Formula & Symmetry & Case & Theory & Density of states within about 0.4 eV of the Fermi level [states/eV per atom] \\
\hline
Au$_3$Cu$_3$Sn$_2$ & Amm2 & neutral tin-site vacancy (V$_{Sn}$) (site 2 of 2), 32-atom cell & DFT (LDA) & 0.306 \\
In$_2$BP$_2$As & I$\bar{4}$m2 & - & DFT-r2SCAN & 0.060 \\